DFT results

transition-state theory on rev-vdW-DF2//r2SCAN+rVV10 (no better than guessing on published processes) run on clean TiN(100) versus NH₂/NH-terminated amorphous Si₃N₄ (4.3 and 4.3 nm⁻², respectively), initial uptake of bis(cyclopentadienyl)ruthenium after the inhibitor aniline (100 Pa; a layer with a one-molecule gap in each cell wherever it stays), precursor pressure at the surface 10 Pa (remark: this method missed its lab check on sticking probabilities; first steps on ideal surfaces, not a film's selectivity; one patch of a glass that a learned potential made; the slab has a lower form; this approach missed its lab check on selectivity; uptake on TiN(100) is rough) finished: log10 of the uptake rate on TiN(100) over that on Si3N4 (250 °C) = 17.1, log10 of the uptake rate on TiN(100) over that on Si3N4 (350 °C) = 14.5